Formula & System & Method & Remark & s-like net spin within the atom's PAW radius [electrons] & p-orbital spin population in the atom's PAW sphere [electrons] & net spin of d character in the atom's projector augmented-wave sphere [electrons] \\
\hline
In-Ga-Zn oxide (amorphous, 1:3:6 metal atomic ratio) & In atom (neighbours O at 2.08, 2.10 and 2.14 Å; nearest metal Zn at 2.96 Å; 3.41 Å from the defect) with the most spin in its sphere at an O vacancy holding one H (charge 0; as H on metal; the missing O was bonded to 4 Zn; nearest metals Zn at 1.8 Å, Zn at 2.2 Å, Zn at 2.8 Å, Zn at 2.9 Å and In at 3.4 Å) & LAK on r²SCAN geometries & a learned potential made the glass; it may ionize in a larger cell; this form is never the stable one in HSE06 & 0.211 & 0.058 & -0.003 \\